Calculated properties

Within BLYP, ZnIn$_{4}$Sb$_{4}$S (R3m, rhombohedral) (remark: doubtful: it includes the strain energy of another functional's geometry) is found to have an E$_{form}$ of -0.22 eV/atom.
Within MACE-MPA-0 (machine-learned potential), VNi5 (P-62m) is found to have an E$_{form}$ of -0.15 eV/atom.
Within r2SCAN, intermetallic Mg2CoZnCu2 (C2/m, no. 12) is found to have an E$_{form}$ of -0.04 eV/atom.
Fe$_{5}$Ir (C2/m, monoclinic) was studied in r2SCAN, where its E$_{form}$ equals -0.12 eV/atom.
Within PET-OMat-S+D3(BJ) (machine-learned potential), ordered Rb$_{0.5}$K$_{0.5}$LiSe (P4mm, tetragonal) is found to have an E$_{form}$ of -1.26 eV/atom.
Ga$_{4}$As$_{2}$BiP (I$\bar{4}$, tetragonal) was studied in HSE06, where its E$_{form}$ equals -0.32 eV/atom.
Within r²SCAN+rVV10+SOC, CdScAlSe$_{3}$Te (P1, triclinic) (remark: doubtful: it includes the strain energy of another functional's geometry) is found to have an E$_{form}$ of -1.04 eV/atom.
Within PBEsol, CuBiS2 (Pnma) is found to have an E$_{form}$ of -0.33 eV/atom. In the lab, CuBiS2 (Pnma) shows a formation enthalpy of -138.2 kJ/mol (298 K, EMF).
HfZrMoCu (F$\bar{4}$3m, cubic) was studied in PET-OMat-S (machine-learned potential), where its E$_{form}$ equals -0.10 eV/atom.
LuGaTe3 (Cmc21) was studied in PET-OMat-S+D3(BJ) (machine-learned potential), where its E$_{form}$ equals -0.78 eV/atom.
Within rSCAN, CsFeF6 (R-3m) (remark: doubtful: it includes the strain energy of another functional's geometry) is found to have an E$_{form}$ of -2.33 eV/atom.
ordered In$_{0.25}$Ga$_{0.75}$P$_{0.5}$Sb$_{0.5}$ (Pm, monoclinic) was studied in PET-OMat-S (machine-learned potential), where its E$_{form}$ equals -0.16 eV/atom.
Within SCAN, TaRh$_{2}$Cu (Pmmm, orthorhombic) (remark: doubtful: it includes the strain energy of another functional's geometry) is found to have an E$_{form}$ of -0.47 eV/atom.
Mg$_{4}$Hg$_{2}$Se$_{2}$TeS$_{3}$ (C2, monoclinic) was studied in PBEsol, where its E$_{form}$ equals -0.86 eV/atom.
Within SevenNet-l3i5+D3(BJ) (machine-learned potential), AgGa$_{4}$AlSe$_{8}$ (P$\bar{4}$2m, tetragonal) is found to have an E$_{form}$ of -0.57 eV/atom.
Ca$_{4}$H$_{5}$F$_{3}$ (P$\bar{4}$3m, cubic) was studied in mBEEF, where its E$_{form}$ equals -1.97 eV/atom.
Within r²SCAN+rVV10, In$_{4}$Pb$_{3}$GeTe$_{4}$ (Cm, monoclinic) is found to have an E$_{form}$ of -0.17 eV/atom.
Within PBEsol, Hg$_{2}$As$_{3}$Br (C2/c, monoclinic) is found to have an E$_{form}$ of -0.18 eV/atom.
VW2C2 (Immm) was studied in HSE06, where its E$_{form}$ equals -0.19 eV/atom.
Within r²SCAN-L, Ru$_{4}$PtAl$_{5}$ (P4/mmm, tetragonal) is found to have an E$_{form}$ of -0.77 eV/atom.
Within r2SCAN, La$_{6}$Sb$_{3}$Se$_{2}$S (C2/m, monoclinic) is found to have an E$_{form}$ of -1.90 eV/atom.
HgZnSn2As4 (I-4) was studied in PET-OMAD-S (machine-learned potential), where its E$_{form}$ equals -0.07 eV/atom.
TaNi$_{5}$ (Cmmm, orthorhombic) was studied in mBEEF (remark: doubtful: it includes the strain energy of another functional's geometry), where its E$_{form}$ equals -0.20 eV/atom.
Within PBEsol, ordered Ta$_{1.5}$Nb$_{0.5}$W$_{3}$Ti (Immm, orthorhombic) is found to have an E$_{form}$ of -0.04 eV/atom.
YMg$_{5}$Pd$_{3}$Zn$_{3}$ (Imm2, orthorhombic) was studied in PET-OMat-S (machine-learned potential), where its E$_{form}$ equals -0.43 eV/atom.
Within r2SCAN, La2PdZnO6 (R-3) is found to have an E$_{form}$ of -2.42 eV/atom.
Within WC, Sr$_{2}$CuGe (Amm2, orthorhombic) (remark: doubtful: it includes the strain energy of another functional's geometry) is found to have an E$_{form}$ of -0.35 eV/atom.
BaIr$_{2}$Ni (R3m, rhombohedral) was studied in vdW-DF-C09 (remark: doubtful: it includes the strain energy of another functional's geometry), where its E$_{form}$ equals -0.04 eV/atom.
Within r2SCAN, Ti$_{2}$W$_{2}$C$_{3}$ (I4/mmm, tetragonal) is found to have an E$_{form}$ of -0.46 eV/atom.
Within PBEsol, La$_{2}$Si$_{2}$Te (R$\bar{3}$m, rhombohedral) is found to have an E$_{form}$ of -1.13 eV/atom.
Within MACE-MPA-0 (machine-learned potential), Ti$_{2}$AlAg (P4/mmm, tetragonal) is found to have an E$_{form}$ of -0.16 eV/atom.
HfZrMoZn (P4mm, tetragonal) was studied in PBEsol, where its E$_{form}$ equals -0.19 eV/atom.